periclase (magnesium oxide), B(Mg)-Sc(Mg) complex, charge state -1, Cs symmetry / PBEsol at r2SCAN's lattice / bond length B-O (at the defect): 1.390 Å